Computed values

When a C atom (in a molecule with no bond to the surface; bonded to 2 H, C and Si) of intact adsorbed (3-aminopropyl)triethoxysilane on (101) surface of α-cristobalite SiO$_2$ bearing 2.4 trimethylsiloxy and 2.4 OH groups per square nanometer (coverage = 0.61/nm2) is calculated with r2SCAN ΔSCF on r2SCAN+rVV10 geometries (remark: its lab check passed, but had no case like this; one of several forms of this termination), the C 1s core ionization energy (relative to the vacuum level of the surface with no adsorbate, calibrated using one experimental peak) is 289.01 eV.

We ran r2SCAN ΔSCF on r2SCAN+rVV10 geometries on a C atom (in C9H24HfN3; bonded to 3 H and N; 2.5 Å above the adsorbate-free surface's top heavy atom) of the adsorbed product of the step O-H* + Hf(NEtMe)4 → O-Hf(NEtMe)3* + HNEtMe on hydroxylated wurtzite ZnO(10-10), with 3.0 terminal OH, 3.0 bridging OH and 3.0 H2O per nm² (coverage 0.75 per nm²) (remark: its lab check passed, but had no case like this; the product may have lower forms) and found that its C 1s core ionization energy (relative to the vacuum level of the surface with no adsorbate, calibrated using one experimental peak) is 290.18 eV.

When a C atom (bonded to H and 2 C; one of 3 alike) of intact adsorbed In(acac)3 on hydroxyl-terminated α-Al$_2$O$_3$(0001) at a bridging OH coverage of 15.3 nm⁻² (coverage = 0.73/nm2) is calculated with PBEsol ΔSCF on r2SCAN+rVV10 geometries (remark: its lab check passed, but had no case like this), the C 1s core ionization energy (relative to the vacuum level of the surface with no adsorbate, calibrated using one experimental peak) is 288.72 eV.

We ran RPBE ΔSCF on r2SCAN+rVV10 geometries on a C atom (in C2H6ClSi; bonded to 3 H and Si; one of 2 alike) of reacted SiMe2Cl2 (split into C2H6ClSi (on Si and Ti) and Cl (on Ti)) on clean C54-TiSi$_2$(001) (coverage = 0.64/nm2) (remark: its lab check passed, but had no case like this; the thin slab distorts; the surface is metastable, as it has a lower form; other products may be lower) and found that its E$_B$(C 1s) (E$_F$ = 0, calibrated to one experimental line) is 284.65 eV.

We ran PBEsol ΔSCF on r2SCAN+rVV10 geometries on a C atom (bonded to H and 2 C; one of 3 alike) of intact adsorbed pyridine on fluorinated (001)-oriented m-HfO$_2$ slab with 7.6 bridge-bonded F atoms per nm² (coverage = 0.95/nm2) (remark: its lab check passed, but had no case like this; one of several forms of this termination; the surface is metastable, as it has a lower form) and found that its C 1s core ionization energy (relative to the vacuum level of the surface with no adsorbate, calibrated using one experimental peak) is 291.20 eV.

When a C atom (bonded to O and Mo, and to 2 Pd of the surface) of intact adsorbed Mo(CO)6 on pristine Pd(111) (coverage = 0.95/nm2) is calculated with PBEsol ΔSCF on r2SCAN+rVV10 geometries (remark: its lab check passed, but had no case like this; at best metastable, as a reacted form is lower), the E$_B$(C 1s) (E$_F$ = 0, calibrated to one experimental line) is 285.61 eV.

When a C atom (in C2H5; bonded to 3 H and C) of reacted GaEt3 (split into C4H10ClGa (with Cl from the slab, on Cl) and C2H5 (on Ge)) on Cl:Si$_{0.5}$Ge$_{0.5}$(100)-(2×1) with both atoms of every dimer singly Cl-terminated (coverage = 0.82/nm2) is calculated with r2SCAN ΔSCF on r2SCAN+rVV10 geometries (remark: its lab check passed, but had no case like this; one random arrangement of the alloy; other products may be lower), the C 1s core ionization energy (relative to the vacuum level of the surface with no adsorbate, calibrated using one experimental peak) is 289.77 eV.

We ran PBEsol ΔSCF on r2SCAN+rVV10 geometries on a C atom (in a molecule with no bond to the surface; bonded to 3 H and C; one of 6 alike) of intact adsorbed SiH2(NHtBu)2 on NH$_2$/NH-terminated β-Si$_3$N$_4$(0001) with 6.0 NH$_2$ nm⁻² and 6.0 NH nm⁻² (coverage = 0.67/nm2) (remark: its lab check passed, but had no case like this) and found that its C 1s core ionization energy (relative to the vacuum level of the surface with no adsorbate, calibrated using one experimental peak) is 288.97 eV.

We ran PBEsol ΔSCF on r2SCAN+rVV10 geometries on a C atom (bonded to H, C and S, and to Co of the surface; one of 2 alike) of intact adsorbed thiophene on pristine Co(0001) (coverage = 1.19/nm2) (remark: its lab check passed, but had no case like this; at best metastable, as a reacted form is lower) and found that its E$_B$(C 1s) (E$_F$ = 0, calibrated to one experimental line) is 284.63 eV.

When a C atom (bonded to 3 H and N; one of 6 alike) of intact adsorbed HfCp(NMe2)3 on clean (110) surface of InP (coverage = 0.68/nm2) is calculated with PBEsol ΔSCF on r2SCAN+rVV10 geometries (remark: its lab check passed, but had no case like this), the C 1s core ionization energy (relative to the vacuum level of the surface with no adsorbate, calibrated using one experimental peak) is 291.11 eV.

When a C atom (bonded to H, C and 2 Co, and to 3 Mo of the surface) of intact adsorbed dicobalt hexacarbonyl tert-butylacetylene on bare Mo(110) (coverage 0.65 per nm²) is calculated with PBEsol ΔSCF on r2SCAN+rVV10 geometries (remark: its lab check passed, but had no case like this; partly dissociated, with a bond stretched by over 18%), the E$_B$(C 1s) (E$_F$ = 0, calibrated to one experimental line) is 284.54 eV.

We ran r2SCAN ΔSCF on r2SCAN+rVV10 geometries on a C atom (bonded to H and 2 C; one of 5 alike) of intact adsorbed (benzene)(1,3-cyclohexadiene)ruthenium on 0.25 ML O(hcp)/Ru(0001)-(2×2) (coverage = 0.99/nm2) (remark: its lab check passed, but had no case like this; partly dissociated, with a bond stretched by over 18%; at best metastable, as a reacted form is lower) and found that its E$_B$(C 1s) (E$_F$ = 0, calibrated to one experimental line) is 284.02 eV.

When a C atom (in C5MoO5; bonded to O and Mo, and to 3 Ta of the surface; one of 3 alike) of the adsorbed product of the step Mo(CO)6 → Mo(CO)5* + CO* on pristine Ta(110) (coverage = 0.81/nm2) is calculated with PBEsol ΔSCF on r2SCAN+rVV10 geometries (remark: its lab check passed, but had no case like this; the product may have lower forms), the E$_B$(C 1s) (E$_F$ = 0, calibrated to one experimental line) is 284.65 eV.

We ran PBEsol ΔSCF on r2SCAN+rVV10 geometries on a C atom (in C2H5S; bonded to 3 H and C) of reacted EtSH (split into C2H5S (on Si) and H (on C)) on unterminated 4H-SiC(11-20) surface (coverage = 0.93/nm2) (remark: its lab check passed, but had no case like this; other products may be lower) and found that its C 1s core ionization energy (relative to the vacuum level of the surface with no adsorbate, calibrated using one experimental peak) is 289.85 eV and its C 1s binding energy shift relative to the substrate peak is 1.75 eV.

When a C atom (bonded to 2 H, C and Ga; C-C 1.53 Å, C-Ga 2.06 Å) of intact adsorbed GaEt3 on clean (110) surface of GaAs (coverage = 0.74/nm2) is calculated with PBEsol ΔSCF on r2SCAN+rVV10 geometries (remark: its lab check passed, but had no case like this; at best metastable, as a reacted form is lower), the C 1s core ionization energy (relative to the vacuum level of the surface with no adsorbate, calibrated using one experimental peak) is 288.46 eV.

When a C atom (bonded to H and 2 O, and to O of the surface) of intact adsorbed HCOOH on In$_2$O$_3$(111) (bixbyite, clean surface) (coverage = 0.56/nm2) is calculated with r2SCAN ΔSCF on r2SCAN+rVV10 geometries (remark: at best metastable, as a reacted form is lower; a bond of the surface opens), the C 1s core ionization energy (relative to the vacuum level of the surface with no adsorbate, calibrated using one experimental peak) is 293.29 eV.